r²SCAN run on amorphous InGaZnO4 with a low mass density of 4.75 g cm⁻³, O atom (bonded to 1 In and 2 Ga; 3.20 Å from the defect) at interstitial H (charge -1; as H on metal; nearest metals Ga at 1.5 Å, In at 3.0 Å, Ga at 3.2 Å, Ga at 3.4 Å and Ga at 3.5 Å) (remark: not checked against measurements; a learned potential made the glass; usually not the lowest form at this charge; without the cell's charged background, about 0.2 eV higher per unit of positive charge; with the core hole its sign may differ) finished: initial-state O 1s binding-energy shift (relative to its element's mean in the defect-free film) = 0.06 eV, initial-state O 1s binding-energy shift (relative to the same atom without the defect) = -0.11 eV